Calculated properties

Compound  System  Theory  Remark  C–H bond length [Å]  Internuclear distance of the carbon-carbon bond [Å]
amorphous SiO₂ with 4.1 Si-CH₃ groups/nm²  C atom (in a molecule with no bond to the surface; bonded to 3 H and C; 3.5 Å above the adsorbate-free surface's top heavy atom; one of 2 alike) of intact adsorbed (3-aminopropyl)triethoxysilane, adsorbate coverage of 0.69 per nm²  r2SCAN+rVV10  one small patch, and a learned potential made the glass  1.09  1.51